DFT results

| Crystal | Symmetry | Case | Functional | Energy difference ΔE with respect to the unstrained lattice [meV atom⁻¹] | Uniaxial stress (+ tensile, − compressive) [GPa] |
|---|---|---|---|---|---|
| InGaSe₂ | I222 | -0.5% strain applied along the [010] axis | MACE-MPA-0 (machine-learned potential) | 0.081 | -0.199 |